compound, functional, remark, Em of the substitutional Cu–Ir vacancy pair along [001] [eV], Em of the substitutional Cu–Ir vacancy pair along [1-20] [eV], Em^[001] (Cu interstitial/interstitialcy) [eV], Em^[1-20] (Cu interstitial/interstitialcy) [eV]
Cu diffusion along the Σ5 (210)[001] symmetric tilt grain boundary in fcc Ir, DFT-PBEsol, the same calculation in r2SCAN missed its lab check, 1.58, 2.04, 1.77, 2.49